With rVV10, we obtain for AgSbS2 [Pnma] a calculated energy gap of 1.1 eV. Measurements on AgSbS2 (phase not stated) find a band gap of 1.72 eV.
With HSE03+SOC, we obtain for TiTaNi2Al4 [Pmm2] a calculated energy gap of 0.0 eV.
Calculations on chalcopyrite CuGaTe2 [I-42d] (+3% uniaxial strain along [100]) with hybrid DFT (HSE06) yield a calculated energy gap of 1.3 eV. In experiments on unstrained CuGaTe2 (chalcopyrite, I-42d), the band gap is 1.2 eV (300 K).
With hybrid DFT (HSE06), we obtain for BeZn5SSe5 [Pm] a calculated energy gap of 2.8 eV.
Calculations on triclinic SnZn2SiSb2P2 [P1] with evGW0@r2SCAN yield a calculated energy gap of 1.3 eV.
With HISS, we obtain for Ga3AlP2Sb2 [P3m1] (remark: doubtful) a calculated energy gap of 0.5 eV.
With DFT-LDA, we obtain for tetragonal Ti2N2O [I4/mmm] a calculated energy gap of 0.6 eV.
With DD-r2SCANH, we obtain for cuprite Cu2O (+4.5% shear strain between [110] and [001]) a calculated energy gap of 1.8 eV. As measured, unstrained Cu2O (cuprite, Pn-3m) has a band gap of 2.2 eV.